First-principles data

Crystal & Symmetry & Case & Method & Remark & Result \\
\hline
BiInF$_6$ & R$\bar{3}$, #148 & electrons in the conduction band & r²SCAN + spin-orbit coupling & - & Seebeck coefficient at 600 K and a carrier concentration of 1e+18 cm⁻³ -723 μV K⁻¹; Seebeck coefficient at 600 K and a carrier concentration of 1e+19 cm⁻³ -525 μV K⁻¹; Seebeck coefficient at 600 K and a carrier concentration of 1e+20 cm⁻³ -328 μV K⁻¹; Seebeck coefficient at 600 K and a carrier concentration of 1e+21 cm⁻³ -144 μV K⁻¹ \\
In2AlN3 & Cmc21 & electrons & HSE06 + spin-orbit coupling & - & Seebeck coefficient at 600 K and a carrier concentration of 1e+18 cm⁻³ -367 μV K⁻¹; Seebeck coefficient at 600 K and a carrier concentration of 1e+19 cm⁻³ -181 μV K⁻¹; Seebeck coefficient at 600 K and a carrier concentration of 1e+20 cm⁻³ -57 μV K⁻¹ \\
wolframite-type ScNbO4 & P2/c & holes & r²SCAN + spin-orbit coupling & - & Seebeck coefficient at 600 K and a carrier concentration of 1e+18 cm⁻³ 839 μV K⁻¹; Seebeck coefficient at 600 K and a carrier concentration of 1e+19 cm⁻³ 641 μV K⁻¹; Seebeck coefficient at 600 K and a carrier concentration of 1e+20 cm⁻³ 443 μV K⁻¹; Seebeck coefficient at 600 K and a carrier concentration of 1e+21 cm⁻³ 249 μV K⁻¹ \\
W$_3$MoSe$_4$S$_4$ & P3m1, #156 & holes in the valence band & r²SCAN + spin-orbit coupling & The undoped crystal's own electrons and holes change the coefficient by 10 μV/K or more up to 10¹⁹ per cm³ at 900 K, and the second set's often at heavier doping and lower temperature too. Those values hang on the gap, and on giving electrons and holes the same relaxation time. r2SCAN usually makes a gap too narrow. HSE06 gives these bands a gap of 0.96 eV & Seebeck coefficient at 600 K and a carrier concentration of 1e+18 cm⁻³ 516 μV K⁻¹; Seebeck coefficient at 600 K and a carrier concentration of 1e+19 cm⁻³ 328 μV K⁻¹; Seebeck coefficient at 600 K and a carrier concentration of 1e+20 cm⁻³ 158 μV K⁻¹; Seebeck coefficient at 600 K and a carrier concentration of 1e+21 cm⁻³ 67 μV K⁻¹ \\
6H-Ba$_3$SrTa$_2$O$_9$ & - & holes in the valence band & r²SCAN + spin-orbit coupling & The holes are so heavy that they may hop rather than move in bands, which the calculation assumes & Seebeck coefficient at 600 K and a carrier concentration of 1e+18 cm⁻³ 834 μV K⁻¹; Seebeck coefficient at 600 K and a carrier concentration of 1e+19 cm⁻³ 635 μV K⁻¹; Seebeck coefficient at 600 K and a carrier concentration of 1e+20 cm⁻³ 436 μV K⁻¹; Seebeck coefficient at 600 K and a carrier concentration of 1e+21 cm⁻³ 235 μV K⁻¹ \\
TeSe2 & R-3m & electrons & r²SCAN + spin-orbit coupling & The undoped crystal's own electrons and holes change the coefficient by 10 μV/K or more up to 10¹⁸ per cm³ at 300 K, up to 10¹⁹ at 600 K and up to 10²⁰ at 900 K, and the second set's often at heavier doping and lower temperature too. Those values hang on the gap, and on giving electrons and holes the same relaxation time. r2SCAN usually makes a gap too narrow. HSE06 gives these bands a gap of 0.32 eV & Seebeck coefficient at 600 K and a carrier concentration of 1e+18 cm⁻³ -66 μV K⁻¹; Seebeck coefficient at 600 K and a carrier concentration of 1e+19 cm⁻³ -130 μV K⁻¹; Seebeck coefficient at 600 K and a carrier concentration of 1e+20 cm⁻³ -89 μV K⁻¹ \\
K$_2$AgSb & Cmcm, #63 & holes in the valence band & HSE06 + spin-orbit coupling & - & Seebeck coefficient at 600 K and a carrier concentration of 1e+18 cm⁻³ 756 μV K⁻¹; Seebeck coefficient at 600 K and a carrier concentration of 1e+19 cm⁻³ 558 μV K⁻¹; Seebeck coefficient at 600 K and a carrier concentration of 1e+20 cm⁻³ 363 μV K⁻¹; Seebeck coefficient at 600 K and a carrier concentration of 1e+21 cm⁻³ 183 μV K⁻¹ \\
Ba$_2$ZnZrS$_5$ & Cmc2$_1$, #36 & electrons in the conduction band & r²SCAN + spin-orbit coupling & - & Seebeck coefficient at 600 K and a carrier concentration of 1e+18 cm⁻³ -582 μV K⁻¹; Seebeck coefficient at 600 K and a carrier concentration of 1e+19 cm⁻³ -384 μV K⁻¹; Seebeck coefficient at 600 K and a carrier concentration of 1e+20 cm⁻³ -190 μV K⁻¹; Seebeck coefficient at 600 K and a carrier concentration of 1e+21 cm⁻³ -40 μV K⁻¹ \\
hafnium germanate & I4$_1$/amd, #141 & holes in the valence band & r²SCAN + spin-orbit coupling & - & Seebeck coefficient at 600 K and a carrier concentration of 1e+18 cm⁻³ 812 μV K⁻¹; Seebeck coefficient at 600 K and a carrier concentration of 1e+19 cm⁻³ 613 μV K⁻¹; Seebeck coefficient at 600 K and a carrier concentration of 1e+20 cm⁻³ 416 μV K⁻¹; Seebeck coefficient at 600 K and a carrier concentration of 1e+21 cm⁻³ 226 μV K⁻¹ \\
C$_8$H$_8$BF$_2$LiN$_2$O$_4$ & P2$_1$/m, #11 & holes in the valence band & HSE06 + spin-orbit coupling & The holes are so heavy that they may hop rather than move in bands, which the calculation assumes & Seebeck coefficient at 600 K and a carrier concentration of 1e+18 cm⁻³ 771 μV K⁻¹; Seebeck coefficient at 600 K and a carrier concentration of 1e+19 cm⁻³ 572 μV K⁻¹; Seebeck coefficient at 600 K and a carrier concentration of 1e+20 cm⁻³ 373 μV K⁻¹; Seebeck coefficient at 600 K and a carrier concentration of 1e+21 cm⁻³ 166 μV K⁻¹ \\
Sb4O5Cl2 & P21/c & electrons & HSE06 + spin-orbit coupling & - & Seebeck coefficient at 600 K and a carrier concentration of 1e+18 cm⁻³ -627 μV K⁻¹; Seebeck coefficient at 600 K and a carrier concentration of 1e+19 cm⁻³ -430 μV K⁻¹; Seebeck coefficient at 600 K and a carrier concentration of 1e+20 cm⁻³ -242 μV K⁻¹; Seebeck coefficient at 600 K and a carrier concentration of 1e+21 cm⁻³ -99 μV K⁻¹ \\
gallium niobate & Pnc2, #30 & holes in the valence band & HSE06 + spin-orbit coupling & - & Seebeck coefficient at 600 K and a carrier concentration of 1e+18 cm⁻³ 749 μV K⁻¹; Seebeck coefficient at 600 K and a carrier concentration of 1e+19 cm⁻³ 551 μV K⁻¹; Seebeck coefficient at 600 K and a carrier concentration of 1e+20 cm⁻³ 352 μV K⁻¹; Seebeck coefficient at 600 K and a carrier concentration of 1e+21 cm⁻³ 159 μV K⁻¹ \\
InGaAs$_2$ & I$\bar{4}$2d, #122 & holes in the valence band & HSE06 + spin-orbit coupling & - & Seebeck coefficient at 600 K and a carrier concentration of 1e+18 cm⁻³ 544 μV K⁻¹; Seebeck coefficient at 600 K and a carrier concentration of 1e+19 cm⁻³ 349 μV K⁻¹; Seebeck coefficient at 600 K and a carrier concentration of 1e+20 cm⁻³ 175 μV K⁻¹; Seebeck coefficient at 600 K and a carrier concentration of 1e+21 cm⁻³ 73 μV K⁻¹ \\
lithium orthotitanate & Cmcm, #63 & electrons in the conduction band & HSE06 + spin-orbit coupling & The electrons are so heavy that they may hop rather than move in bands, which the calculation assumes & Seebeck coefficient at 600 K and a carrier concentration of 1e+18 cm⁻³ -799 μV K⁻¹; Seebeck coefficient at 600 K and a carrier concentration of 1e+19 cm⁻³ -601 μV K⁻¹; Seebeck coefficient at 600 K and a carrier concentration of 1e+20 cm⁻³ -402 μV K⁻¹; Seebeck coefficient at 600 K and a carrier concentration of 1e+21 cm⁻³ -204 μV K⁻¹ \\
LiAlP$_2$S$_6$ & C2/c, #15 & holes in the valence band & HSE06 + spin-orbit coupling & - & Seebeck coefficient at 600 K and a carrier concentration of 1e+18 cm⁻³ 724 μV K⁻¹; Seebeck coefficient at 600 K and a carrier concentration of 1e+19 cm⁻³ 526 μV K⁻¹; Seebeck coefficient at 600 K and a carrier concentration of 1e+20 cm⁻³ 328 μV K⁻¹; Seebeck coefficient at 600 K and a carrier concentration of 1e+21 cm⁻³ 140 μV K⁻¹ \\
BaAg$_2$GeS$_4$ & I$\bar{4}$2m, #121 & electrons in the conduction band & r²SCAN + spin-orbit coupling & - & Seebeck coefficient at 600 K and a carrier concentration of 1e+18 cm⁻³ -402 μV K⁻¹; Seebeck coefficient at 600 K and a carrier concentration of 1e+19 cm⁻³ -212 μV K⁻¹; Seebeck coefficient at 600 K and a carrier concentration of 1e+20 cm⁻³ -74 μV K⁻¹ \\
delta-strontium metasilicate & - & holes in the valence band & HSE06 + spin-orbit coupling & - & Seebeck coefficient at 600 K and a carrier concentration of 1e+18 cm⁻³ 724 μV K⁻¹; Seebeck coefficient at 600 K and a carrier concentration of 1e+19 cm⁻³ 525 μV K⁻¹; Seebeck coefficient at 600 K and a carrier concentration of 1e+20 cm⁻³ 326 μV K⁻¹; Seebeck coefficient at 600 K and a carrier concentration of 1e+21 cm⁻³ 117 μV K⁻¹ \\
CsAuTe & Pmma, #51 & holes in the valence band & r²SCAN + spin-orbit coupling & - & Seebeck coefficient at 600 K and a carrier concentration of 1e+18 cm⁻³ 584 μV K⁻¹; Seebeck coefficient at 600 K and a carrier concentration of 1e+19 cm⁻³ 388 μV K⁻¹; Seebeck coefficient at 600 K and a carrier concentration of 1e+20 cm⁻³ 206 μV K⁻¹; Seebeck coefficient at 600 K and a carrier concentration of 1e+21 cm⁻³ 71 μV K⁻¹ \\
GaAl$_2$N$_3$ & Cc, #9 & holes in the valence band & r²SCAN + spin-orbit coupling & - & Seebeck coefficient at 600 K and a carrier concentration of 1e+18 cm⁻³ 787 μV K⁻¹; Seebeck coefficient at 600 K and a carrier concentration of 1e+19 cm⁻³ 589 μV K⁻¹; Seebeck coefficient at 600 K and a carrier concentration of 1e+20 cm⁻³ 391 μV K⁻¹; Seebeck coefficient at 600 K and a carrier concentration of 1e+21 cm⁻³ 198 μV K⁻¹ \\
Be$_2$TeSe & P$\bar{4}$m2, #115 & holes in the valence band & r²SCAN + spin-orbit coupling & - & Seebeck coefficient at 600 K and a carrier concentration of 1e+18 cm⁻³ 514 μV K⁻¹; Seebeck coefficient at 600 K and a carrier concentration of 1e+19 cm⁻³ 323 μV K⁻¹; Seebeck coefficient at 600 K and a carrier concentration of 1e+20 cm⁻³ 170 μV K⁻¹; Seebeck coefficient at 600 K and a carrier concentration of 1e+21 cm⁻³ 68 μV K⁻¹ \\
Ca$_4$Bi$_2$O & I4/mmm, #139 & electrons in the conduction band & HSE06 + spin-orbit coupling & - & Seebeck coefficient at 600 K and a carrier concentration of 1e+18 cm⁻³ -436 μV K⁻¹; Seebeck coefficient at 600 K and a carrier concentration of 1e+19 cm⁻³ -245 μV K⁻¹; Seebeck coefficient at 600 K and a carrier concentration of 1e+20 cm⁻³ -105 μV K⁻¹ \\
germanium monoxide & Pbcm, #57 & electrons in the conduction band & HSE06 + spin-orbit coupling & - & Seebeck coefficient at 600 K and a carrier concentration of 1e+18 cm⁻³ -618 μV K⁻¹; Seebeck coefficient at 600 K and a carrier concentration of 1e+19 cm⁻³ -421 μV K⁻¹; Seebeck coefficient at 600 K and a carrier concentration of 1e+20 cm⁻³ -230 μV K⁻¹; Seebeck coefficient at 600 K and a carrier concentration of 1e+21 cm⁻³ -87 μV K⁻¹ \\
Tm2Si2O7 & C2/m & holes & DFT-HSE06 & - & Seebeck coefficient at 600 K and a carrier concentration of 1e+18 cm⁻³ 793 μV K⁻¹; Seebeck coefficient at 600 K and a carrier concentration of 1e+19 cm⁻³ 595 μV K⁻¹; Seebeck coefficient at 600 K and a carrier concentration of 1e+20 cm⁻³ 398 μV K⁻¹; Seebeck coefficient at 600 K and a carrier concentration of 1e+21 cm⁻³ 210 μV K⁻¹ \\
L-antimony(III) oxyfluoride & - & holes in the valence band & HSE06 + spin-orbit coupling & - & Seebeck coefficient at 600 K and a carrier concentration of 1e+18 cm⁻³ 616 μV K⁻¹; Seebeck coefficient at 600 K and a carrier concentration of 1e+19 cm⁻³ 418 μV K⁻¹; Seebeck coefficient at 600 K and a carrier concentration of 1e+20 cm⁻³ 225 μV K⁻¹; Seebeck coefficient at 600 K and a carrier concentration of 1e+21 cm⁻³ 72 μV K⁻¹ \\
Cu$_3$AuS$_2$ & P1, #1 & holes in the valence band & HSE06 + spin-orbit coupling & - & Seebeck coefficient at 600 K and a carrier concentration of 1e+18 cm⁻³ 518 μV K⁻¹; Seebeck coefficient at 600 K and a carrier concentration of 1e+19 cm⁻³ 322 μV K⁻¹; Seebeck coefficient at 600 K and a carrier concentration of 1e+20 cm⁻³ 145 μV K⁻¹; Seebeck coefficient at 600 K and a carrier concentration of 1e+21 cm⁻³ 63 μV K⁻¹ \\
Ag6Te2Se & C2/m & holes & HSE06 + spin-orbit coupling & - & Seebeck coefficient at 600 K and a carrier concentration of 1e+18 cm⁻³ -47 μV K⁻¹; Seebeck coefficient at 600 K and a carrier concentration of 1e+19 cm⁻³ 119 μV K⁻¹; Seebeck coefficient at 600 K and a carrier concentration of 1e+20 cm⁻³ 149 μV K⁻¹; Seebeck coefficient at 600 K and a carrier concentration of 1e+21 cm⁻³ 59 μV K⁻¹ \\
InGeTe$_3$ & R$\bar{3}$, #148 & holes in the valence band & r²SCAN + spin-orbit coupling & The undoped crystal's own electrons and holes change the coefficient by 10 μV/K or more up to 10¹⁹ per cm³ at 900 K, and the second set's often at heavier doping and lower temperature too. Those values hang on the gap, and on giving electrons and holes the same relaxation time. r2SCAN usually makes a gap too narrow. HSE06 gives these bands a gap of 0.95 eV & Seebeck coefficient at 600 K and a carrier concentration of 1e+18 cm⁻³ 586 μV K⁻¹; Seebeck coefficient at 600 K and a carrier concentration of 1e+19 cm⁻³ 397 μV K⁻¹; Seebeck coefficient at 600 K and a carrier concentration of 1e+20 cm⁻³ 224 μV K⁻¹; Seebeck coefficient at 600 K and a carrier concentration of 1e+21 cm⁻³ 93 μV K⁻¹ \\
AuAsO$_3$ & C2/m, #12 & holes in the valence band & HSE06 + spin-orbit coupling & - & Seebeck coefficient at 600 K and a carrier concentration of 1e+18 cm⁻³ -43 μV K⁻¹; Seebeck coefficient at 600 K and a carrier concentration of 1e+19 cm⁻³ 300 μV K⁻¹; Seebeck coefficient at 600 K and a carrier concentration of 1e+20 cm⁻³ 188 μV K⁻¹; Seebeck coefficient at 600 K and a carrier concentration of 1e+21 cm⁻³ 58 μV K⁻¹ \\
Hf$_2$ZrNi$_4$Bi$_2$Sb$_2$ & I$\bar{4}$2m, #121 & electrons in the conduction band & HSE06 + spin-orbit coupling & - & Seebeck coefficient at 600 K and a carrier concentration of 1e+18 cm⁻³ -540 μV K⁻¹; Seebeck coefficient at 600 K and a carrier concentration of 1e+19 cm⁻³ -422 μV K⁻¹; Seebeck coefficient at 600 K and a carrier concentration of 1e+20 cm⁻³ -237 μV K⁻¹; Seebeck coefficient at 600 K and a carrier concentration of 1e+21 cm⁻³ -94 μV K⁻¹ \\
Cu$_2$InGaSe$_4$ & I$\bar{4}$2m, #121 & holes in the valence band & r²SCAN + spin-orbit coupling & The undoped crystal's own electrons and holes change the coefficient by 10 μV/K or more up to 10¹⁹ per cm³ at 300 K, up to 10¹⁹ at 600 K and up to 10²⁰ at 900 K, and the second set's often at heavier doping and lower temperature too. Those values, of which some even have their sign reversed, hang on the gap, and on giving electrons and holes the same relaxation time. r2SCAN usually makes a gap too narrow. HSE06 gives these bands a gap of 0.78 eV & Seebeck coefficient at 600 K and a carrier concentration of 1e+18 cm⁻³ -70 μV K⁻¹; Seebeck coefficient at 600 K and a carrier concentration of 1e+19 cm⁻³ 118 μV K⁻¹; Seebeck coefficient at 600 K and a carrier concentration of 1e+20 cm⁻³ 260 μV K⁻¹; Seebeck coefficient at 600 K and a carrier concentration of 1e+21 cm⁻³ 118 μV K⁻¹ \\
SrY$_2$F$_8$ & C2/m, #12 & holes in the valence band & HSE06 + spin-orbit coupling & The holes are so heavy that they may hop rather than move in bands, which the calculation assumes & Seebeck coefficient at 600 K and a carrier concentration of 1e+18 cm⁻³ 821 μV K⁻¹; Seebeck coefficient at 600 K and a carrier concentration of 1e+19 cm⁻³ 623 μV K⁻¹; Seebeck coefficient at 600 K and a carrier concentration of 1e+20 cm⁻³ 424 μV K⁻¹; Seebeck coefficient at 600 K and a carrier concentration of 1e+21 cm⁻³ 227 μV K⁻¹ \\
InSe2 & C2/m & holes & HSE06 + spin-orbit coupling & - & Seebeck coefficient at 600 K and a carrier concentration of 1e+18 cm⁻³ 611 μV K⁻¹; Seebeck coefficient at 600 K and a carrier concentration of 1e+19 cm⁻³ 413 μV K⁻¹; Seebeck coefficient at 600 K and a carrier concentration of 1e+20 cm⁻³ 221 μV K⁻¹; Seebeck coefficient at 600 K and a carrier concentration of 1e+21 cm⁻³ 69 μV K⁻¹ \\